{"formula": "manganese diantimonide (MnSb2)", "sg": "I4/mcm, tetragonal", "xc": "GGA-PBEsol", "net moment [μB per atom]": 0.87}
{"formula": "ordered HfS1.5Se0.5", "sg": "Pm, monoclinic", "case": "-1.5% biaxial strain in the (100) plane", "xc": "r²SCAN+D3(BJ)", "calculated smallest direct gap [eV]": 1.103}
{"formula": "Zn3SnSeTe3", "sg": "P4/mmm", "xc": "HSEsol", "density of states within about 0.2 eV of the Fermi level [states/eV per atom]": 0.187}
{"formula": "ordered Sc0.5In0.25Ga0.25N", "sg": "P2/m, monoclinic", "case": "+2.4% biaxial strain in the (001) plane", "xc": "GGA-PBEsol", "volume [Å³ per atom]": 11.5}
{"formula": "In3Ga5P2As6", "sg": "R3m", "case": "+1.6% biaxial strain in the (0001) plane", "xc": "GW (G0W0@r²SCAN)", "calculated smallest direct gap [eV]": 0.709}
{"formula": "CsScCdBr6", "sg": "P312", "xc": "GW (G0W0@r²SCAN)", "calculated band gap [eV]": 5.75}
{"formula": "quaternary Heusler CrFeCoGa", "sg": "F-43m, cubic", "xc": "LDA", "density of states within about 0.2 eV of the Fermi level [states/eV per atom]": 1.164, "mean Fermi velocity [10⁵ m/s]": 1.108, "spin polarisation near the Fermi level [%]": 93.27, "largest spin moment on one atom [μB]": 1.202}
{"formula": "Hf2TiSe6", "sg": "R-3, rhombohedral", "xc": "rVV10", "shear modulus (Hill average) [GPa]": 22.92, "Young's modulus (Hill average) [GPa]": 56.84, "elastic constant C11 [GPa]": 109.3, "elastic constant C12 [GPa]": 24.89, "elastic constant C13 [GPa]": 12.98, "elastic constant C33 [GPa]": 43.52}
{"formula": "Ag3AuS2", "sg": "R32", "xc": "PET-OMat-S (machine-learned potential)", "lowest optical phonon at the zone centre (negative if imaginary) [cm⁻¹]": 32.09}
{"formula": "In2Te", "sg": "C2/m, monoclinic", "case": "-3% biaxial strain in the (001) plane", "xc": "GGA-PBEsol", "longest distance from In to its first shell of neighbours [Å]": 3.536}
{"formula": "YHfTiIr2", "sg": "F222", "xc": "PET-OMat-S (machine-learned potential)", "volume [Å³ per atom]": 20.7}
{"formula": "Zn2SnSiO6", "sg": "R3", "case": "+3.6% biaxial strain in the (11-20) plane", "xc": "r²SCAN", "volume [Å³ per atom]": 10.2}